Calculated properties

r2SCAN molecular dynamics run on O/Ru(0001) at a coverage of 1.3 atoms/nm², recoil ejection of O from the surface, kick along the outward normal to the O atom, which has 3 O-Ru bonds to the surface and is outermost, 0.76 nm² cell at 0 K, one trajectory after a recoil of 6.549 eV finished: restoring force on the oxygen atom at t = 6.28 fs = 4.35 eV/Å, restoring force on the oxygen atom at t = 14.01 fs = 4.43 eV/Å, restoring force on the oxygen atom at t = 25.23 fs = 1.63 eV/Å, restoring force on the oxygen atom at t = 38.55 fs = 0.78 eV/Å, restoring force on the oxygen atom at t = 59.55 fs = 0.50 eV/Å